Calculated properties

optB88-vdW//rev-vdW-DF2 gives the CH3N(CH2)CHC(CH2)O adsorbate on a Ni/Si-terminated NiSi(010) slab (bulk axes b < a < c) (remark: the same calculation in rev-vdW-DF2 missed its lab check) a formation energy referenced to gas-phase CH4, H2O, NH3 and H2 of 3.34 eV.
r2SCAN+rVV10 predicts that a 2-atom Ti cluster on bare β-Si3N4(0001) (lowest form found, including any reaction with the surface) (remark: this method missed its lab check; it reacts with the surface, and a lower structure may well be missing; the surface is metastable, as it has a lower form) has a −E_form per atom of the adsorbed cluster, relative to isolated adatoms (positive = stable) of -0.46 eV and an energy per atom relative to the bulk metal of -1.85 eV.
HSE predicts that a Ga atom (bonded to 3 N at 1.87 to 2.10 Å and 1 Si at 2.47 Å; 1.8 Å from the defect's centre; 1.1 Å into the Al0.25Ga0.75N from the interface at the N face (000-1) of Al0.25Ga0.75N) at an N vacancy (charge -1; 0.8 Å into the Al0.25Ga0.75N from the interface at the N face (000-1) of Al0.25Ga0.75N) in a stack of polar-oriented Al0.25Ga0.75N with Si3N4 overlayers (remark: one small model of the interface) has a gallium partial atomic charge (IAO scheme, ground state) of 0.56 e.
r2SCAN ΔSCF gives a nearest-neighbor As_C–Be_C pair in C (carbon) (space group Fd-3m, #227) (charge -1, atom: C with 3 C at 1.50 to 1.52 Å and 1 Be at 1.61 Å, 1.6 Å from the defect) (remark: such values missed their lab check; one k-point can split like atoms by about 0.3 eV) a C 1s XPS chemical shift relative to the defect-free host of -3.14 eV, an initial-state C 1s binding-energy shift with respect to the pristine crystal of -3.17 eV and a final-state contribution to the C 1s core-level shift relative to the perfect crystal of 0.03 eV.
HSE predicts that As_i in B1 lead monosulfide (remark: a lower state may be missing; a further charge may be stable; this method missed its lab check) has a lower limit of the stable charge states of -1 e.
r²SCAN predicts that K_i in anatase titanium(IV) oxide (at the energy minimum of the migration path) (remark: not checked against measurements) has an algebraically smallest eigenvalue of P_ij, the elastic dipole tensor, in the +1 charge state with E_F at the valence-band edge (positive if the crystal expands) of 3.9 eV, a middle principal elastic dipole moment at charge +1, Fermi level at VBM (sign convention: positive expands the crystal) of 22.4 eV and a highest elastic dipole principal value for the defect with charge +1, Fermi level at the top of the valence band (expansion positive) of 30.4 eV.
RPBE on r2SCAN geometries gives one impact of a neutral 25 eV Ne atom on surface obtained by adding 13.5 F atoms per nm² to pristine Si(100) with tilted dimers in p(2×2) order (normal incidence, aimed 0.1 Å from the highest Si atom, on a line passing 1.30 Å from an F 0.8 Å above the top and 1.50 Å from an F 0.6 Å above the top, slab at 0 K) (remark: not checked against measurements; one trajectory, not a mean) a lasting change in total energy on going from the undisturbed target and free incident particle to the relaxed target plus any departed particles at rest of 2.97 eV.
r2SCAN+rVV10 gives a free-standing β-Ga2O3 (100) slab (C2/m phase) with 6 cation layers (1 indium in place of gallium per 35 Å² cell, outermost cation layer, clean surfaces, 2×1, Miller indices from a 12.2×3.0×5.8 Å cell) (remark: not checked against measurements) a mean doping-induced bond-vector change in cation layer 1 from the dopant-side face of 0.12 angstrom, a mean doping-induced bond-vector change in cation layer 2 from the dopant-side face of 0.02 angstrom, a mean doping-induced bond-vector change in cation layer 3 from the dopant-side face of 0.00 angstrom, a mean doping-induced bond-vector change in cation layer 4 from the dopant-side face of 0.00 angstrom, a mean doping-induced bond-vector change in cation layer 5 from the dopant-side face of 0.00 angstrom and a mean doping-induced bond-vector change in cation layer 6 from the dopant-side face of 0.00 angstrom.
GGA-PBEsol gives the band of the bend of OH bonded to Hf and Si (mixed with the Si-O stretch of O bonded to Hf and Si; 2 modes per cell) at the reacting site after the step O-HfBr3* + NH3 → O-HfBr2(NH2)* + HBr (earlier: HfBr4 binds at O-H and loses Br as HBr) on (101)-oriented alpha-cristobalite SiO2 with 4.9 Q3 Si-OH surface sites per nm² (A_cell = 1.6 nm²) (remark: not checked against measurements; another conformer than in r2SCAN+rVV10; the product may have lower forms; rough, from few k-points) an in-plane IR intensity per cell (x + y) of 420 km/mol.
GGA-PBEsol predicts that wurtzite-structure GaN containing 16.7 at.% magnesium and 16.7 at.% titanium relative to total cations ((0001) layer biaxially strained by +2%, one Ga32Mg8Ti8N48 quasirandom cell, no configurational averaging) (remark: not checked against measurements) has a c-axis longitudinal speed of sound under open-circuit conditions of 7.08 km s⁻¹.
r2SCAN+rVV10 predicts that the reaction O-Co(C5H5)* + H2O → O-Co(OH)* + CpH (co-reactant's ligand exchange; following O-H* + CoCp2 → O-Co(C5H5)* + CpH; the grafted Co is bonded to two O of the surface) on hydroxylated monoclinic HfO2(-111) surface with terminal and bridging OH densities of 2.3 and 2.3 nm⁻², respectively (lateral cell area of 1.31 nm²) (remark: not checked against measurements) has an adsorption energy of the reactant before it reacts (negative values mean binding) of -1.35 eV, an E_rxn (separated products vs. separated reactants) of 0.58 eV, a reaction energy from separated reactants to adsorbed products, before desorption of -0.93 eV and an E_des of the gaseous product of 1.51 eV.
LAK on r2SCAN geometries predicts that an O atom (bonded to 2 Ga and 1 Zn; 3.17 Å from the defect) at an O vacancy (charge 0; the missing O was bonded to 2 Ga and 1 Zn; nearest metals Ga at 1.4 Å, Ga at 1.7 Å, Zn at 2.3 Å, Ga at 3.1 Å and Ga at 3.1 Å) in amorphous Ga-Zn-O with Ga:Zn = 2:1 (remark: such values missed their lab check; a learned potential made the glass) has a ¹⁷O C_Q of 4.63 MHz.
TASK predicts that an O vacancy near the interface between amorphous Al2O3 and monolayer WSe2, Al2O3 on top (z = 3.8 Å into a-Al2O3 (z = 0 at interface 2), bonding neighbors: 3 Al) (remark: one site in one model; a metastable level in HSE06; a nearby site is lower; a lower state of another sort isn't counted; the same calculation in HSE06 missed its lab check) has a trap level E_t(+1/0) measured from E_V of the WSe2 monolayer of 1.26 eV.
PBEsol on r2SCAN+rVV10 geometries gives ferroelectric t-PbTiO3(001) (P4mm) between (001)-oriented chromium plates with no voltage across them (16 cation planes thick, ending in TiO2 below and PbO above, bcc Cr strained to fit the film, abrupt single-domain model) (remark: not checked against measurements; carriers spilled into the film in r2SCAN+rVV10, so barriers and fields reflect a pinned band edge, not the interface; sensitive to the k-mesh) a Φ_Bn(P↑) − Φ_Bn(P↓), averaged over both interfaces of 0.21 eV.
TASK gives an S vacancy plus H close to the interface between amorphous SiO2 and a MoS2 monolayer (z = 1.5 Å into the MoS2 monolayer, with z = 0 at interface 1) (remark: one site in one model; shallow levels aren't counted) a most stable charge state for E_F at the valence band maximum of monolayer MoS2 of 1 e and a q_stable (E_F = E_CBM of monolayer MoS2) of -1 e.
rev-vdW-DF2 gives N at a subsurface interstitial site of the Al/Ru-terminated RuAl(110) surface (N: 1.3 at./nm², strongest-binding site ≤ 2.15 Å deep) a lowest of the three N normal-mode frequencies in a rigid host of 400 cm⁻¹, a frequency ν of the second stiffest of the three localized N modes with the host held fixed of 457 cm⁻¹ and a N vib. freq. (fixed host, max. of 3 modes) of 616 cm⁻¹.